Simulation summary

crystal & symmetry & case & functional & remark & substitution energy [eV] \\
\hline
SnTiZr$_2$ & P4/mmm & point defect Hf$_\text{Zr}$, substituted fraction x = 1/16 & PET-OMAD-S (machine-learned potential) & - & 0.19 \\
Zn$_3$CdS$_3$Se & P3m1 & point defect Ga$_\text{Cd}$ (next to 4 S), substituted fraction x = 1/8 & HSE & doubtful: it includes the strain energy of another functional's geometry & 1.26 \\
alpha-PbO2-type germania & Pbcn & point defect Bi$_\text{Ge}$, substituted fraction x = 1/8 & r²SCAN & - & 4.31 \\
Ni$_4$Ti$_3$ & R-3 & point defect Fe$_\text{Ni}$ (8-fold site), substituted fraction x = 1/16 & MACE-MPA-0 (machine-learned potential) & - & 0.13 \\
RhNb & P4/mmm & point defect Pb$_\text{Nb}$, substituted fraction x = 1/16 & r²SCAN & doubtful & 0.94 \\
BaTiS4 & C2/c & Nb substituting for Ti, 1 in 8 & optPBE-vdW & doubtful: it includes the strain energy of another functional's geometry & 1.43 \\
Al$_8$P$_2$As$_3$Sb$_3$ & Cm & point defect Te$_\text{Sb}$ (site 1 of 3), substituted fraction x = 1/12 & SevenNet-0 (machine-learned potential) & - & -0.30 \\
Ba2LaTaO6 & R-3 & Te substituting for Ta, 1 in 4 & GGA-PBEsol & - & 7.13 \\